| Crystal | Case | Theory | Remark | Result |
|---|---|---|---|---|
| reaction Al(CH3CH(CH2)CH3)2(dmap)* → Al(CH3CH(CH2)CH3)2* + dmap* on Al-terminated Ni2Al3(10-11) | dmap: 1-dimethylamino-2-propoxide | RPBE//rev-vdW-DF2 | this method puts whole depositions too far uphill | reaction energy relative to isolated adsorbed species, without coadsorbate interactions -0.40 eV |
| H3O⁺-mediated W–O bond hydrolysis in WO2(OH)–OWO2OH (WO3 cluster model) in aqueous solution | explicit solvation by 6 extra waters, 1 molar etchant, hydrolytic mechanism | LC-ωPBE-D3(BJ)/SMD//B3LYP-D4 | this method missed its lab check; the metal has fewer neighbors than in many solids, so may react far more easily than its film; the metal may hold too few waters; ωB97M-V's barriers on metals are below measured ones; forms with a further bridge, which can be much lower, were left out | overall free-energy barrier ΔG‡ (25 °C, largest climb from the reactants or any earlier minimum) 52.6 kJ mol⁻¹; per-bond log10 TST rate (rate in s⁻¹) for 1 M etchant at T = 25 °C 3.6 |
| excess oxygen atom in a-Ni50Ta50 | avg. over cells, w/o ZPE | PBEsol on rescaled r2SCAN geometries | not checked against measurements; for H in metallic glasses such barriers are mostly above the measured ones; a learned potential made the glass | permeation activation energy (per atom, referenced to gas-phase triplet O2) -1.88 eV |
| a-GeSe | reaction Ge-Ge + CH3OH → Ge-OCH3 + H-Ge of one molecule with one Ge-Ge bond, cleaving one typical 2.72 Å bond, attacked Ge center with 2 Se and 1 Ge ligands, leaving Ge with 2 Se and 2 Ge, angles to the bond at the leaving atom 114°, 115° and 127° | rev-vdW-DF2 on r2SCAN+rVV10 geometries | not checked against measurements; a learned potential made the glass; includes a lasting rearrangement of the glass | ΔE(free molecule + empty glass → pre-reaction complex) 0.63 eV |
| bare Mo(110) | band of the antisymmetric C-H stretch of CH3 bonded to C (mixed with the C-H stretch of CH bonded to two C and two Mo; one mode per cell) at the reacting site after the step Pt(MeCp)Me3 → Pt(MeCp)Me2* + Me*, 1.1 nm² cell | DFT (PBEsol) | not checked against measurements; other bonds also changed, which the equation doesn't show; the product may have lower forms | IR intensity per cell with the field normal to the surface 0.0 km/mol |
| Ga-Zn-O in the amorphous phase (Ga:Zn at. ratio 2:1) | O atom (bonded to 3 Ga; 2.42 Å from the defect) at an O vacancy (charge 0; the missing O was bonded to 3 Ga; nearest metals Ga at 1.4 Å, Ga at 1.9 Å, Ga at 2.7 Å, Zn at 3.2 Å and Ga at 3.5 Å) | DFT (r2SCAN) | not checked against measurements; a learned potential made the glass; with the core hole its sign may differ | initial-state ΔBE(O 1s) vs. the O mean in the defect-free film 0.01 eV; O 1s binding energy shift in the initial-state approximation, relative to the same atom without the defect -0.73 eV |
| a shorted capacitor of polar (Pca21) ZrO2 (111) between Ru(0001) electrodes | 10 cation planes thick, hcp Ru strained to fit the film, abrupt single-domain model, polarization counted from cubic fluorite, planes counted from the interface that the polarization points away from | r2SCAN+rVV10 | not checked against measurements | PDOS of cation plane 1 at the Fermi level 0.089 per eV per cation; PDOS of cation plane 2 at the Fermi level 0.0048 per eV per cation; PDOS of cation plane 3 at the Fermi level 0.00025 per eV per cation; PDOS of cation plane 4 at the Fermi level 1.6e-05 per eV per cation; PDOS of cation plane 5 at the Fermi level 9.7e-07 per eV per cation; PDOS of cation plane 6 at the Fermi level 8.7e-07 per eV per cation |
| dehydrated a-SiO2 (strained, exposed Si sites, 1.4 free OH nm⁻²) | C atom (bonded to H and 2 C; C-C 1.37 to 1.44 Å) of intact adsorbed MgCp2, surface concentration Γ = 0.69 nm⁻² | r2SCAN+rVV10 | one small patch, and a learned potential made the glass; the surface is metastable, as it has a lower form; partly dissociated, with a bond stretched by over 18%; at best metastable, as a reacted form is lower | C-H bond distance 1.08 angstrom; vertical distance above the highest heavy atom of the adsorbate-free surface 2.5 angstrom |